Calculated properties

RPBE gives the (010) surface of MgZn2O3 [Cc] an E_ad of H using RPBE of 0.22 eV, a ΔE_H2O* (RPBE) of -1.03 eV and a RPBE adsorption energy of H relative to that of H2O of 1.25 eV.

RPBE gives the (010) facet of GaSe2 [P-1, no. 2] an E_ad of H using RPBE of 0.32 eV.

RPBE gives the (100) surface of P4S3I2 [Pnma] an E_ad of H using RPBE of 0.67 eV.

RPBE gives the (110) facet of B2 cobalt aluminide an E_ad of H using RPBE of -0.59 eV.

RPBE predicts that Th3As5S [P21/c] has an E_ad of H using RPBE of 0.12 eV, a ΔE_OH* (RPBE) of -1.54 eV and a RPBE adsorption energy of H relative to that of OH of 1.66 eV.

RPBE gives the (110) surface of rock-salt SnSe [Fm-3m] an E_ad of H using RPBE of 1.26 eV.

RPBE predicts that the (0001) facet of Ni3In2Sn [P6/mmm, no. 191] (slab: large) has an E_ad of H using RPBE of -0.54 eV, an E_ad of Cl using RPBE of -0.63 eV and a hydrogen adsorption energy minus chlorine adsorption energy calculated with the RPBE functional of 0.08 eV.

RPBE predicts that the (110) surface of Co2GeAs3 [Pm] (slab: large) has an E_ad of H using RPBE of -0.09 eV, an E_ad of S using RPBE of -0.42 eV and a hydrogen adsorption energy minus sulfur adsorption energy calculated with the RPBE functional of 0.34 eV.

RPBE gives the (10-11) facet of InRh12Sb10Se13 [P3, no. 143] an E_ad of H using RPBE of -0.23 eV.

RPBE predicts that the (211) facet of LaCu4P2 [P4_2/mnm, no. 136] (remark: relaxed again to a volume 11% larger than its try's) has an E_ad of H using RPBE of -0.33 eV, a ΔE_CH3* (RPBE) of 0.61 eV and a RPBE adsorption energy of H relative to that of CH3 of -0.94 eV.

RPBE predicts that SnRuTe [P2_1/c, no. 14] has an E_ad of H using RPBE of -0.45 eV.

RPBE gives the (011) facet of dimolybdenum carbide [Pnnm, no. 58] (slab: large) an E_ad of H using RPBE of -0.43 eV.

RPBE predicts that Rh8CdZn7Sb8 [Fm-3m] has an E_ad of H using RPBE of -0.19 eV.

RPBE gives the (010) facet of silver aluminum sulfide [Pna2_1, no. 33] an E_ad of H using RPBE of 1.01 eV.

RPBE gives the (10-10) surface of Co3Ni2BeGe3 [P63/mcm] (slab: large) an E_ad of H using RPBE of -0.32 eV, an E_ad of S using RPBE of -0.92 eV and a hydrogen adsorption energy minus sulfur adsorption energy calculated with the RPBE functional of 0.60 eV.

RPBE predicts that TiW3 [Immm] (remark: −1.04 eV on another face) has an E_ad of H using RPBE of -0.75 eV.